wurtzite-derived β-CuGaO₂ / r2SCAN+U / formation energy from the elements: -1.48 eV/atom
monoclinic K₁₂Pr₁₀Se₃S₂₀ (P2, no. 3) / r2SCAN+rVV10 / formation energy from the elements: -2.00 eV/atom